DFT results

DFT-PBEsol predicts that Si3SnGe2 in Cm has a mixing energy relative to SiGe and SiSn in the Cm structure of 24.69 meV atom⁻¹.